Computed values

Crystal  System  Method  Remark  Core-level shift of the V 2p binding energy, referenced to vanadium (V) substituting for Si in charge state +1 [eV]  Initial-state V 2p CLS vs. substitutional vanadium (V, not a vacancy) on the Si site in charge state +1 [eV]  Final-state relaxation contribution to the V 2p CLS, referenced to V (vanadium, not a vacancy) on a Si site in charge state +1 [eV]
4H-silicon carbide  vanadium dopant on a Si site next to a P dopant on a C site, 4H polytype, charge +2, on the C site with 4 Si at 1.89 Å and the Si site with 4 C at 1.88 to 1.89 Å, atom: V with 4 C at 1.90 to 2.31 Å, 1 P at 2.34 Å and 3 Si at 2.62 to 2.63 Å, part of the defect  r²SCAN ΔSCF  such values missed their lab check, which had only other elements  0.11  0.21  -0.10